an O vacancy with added N near the interface of amorphous HfO2 on amorphous In3GaZn2O8, 0.5 Å into the amorphous In3GaZn2O8 from interface 2 by HSE06 (remark: one site in one model; shallow levels aren't counted; includes a wider rearrangement of the stack) => q(EF = E_VBM), a-In3GaZn2O8 3 e, stable charge state with the Fermi level at the conduction band minimum of a-In3GaZn2O8 -1 e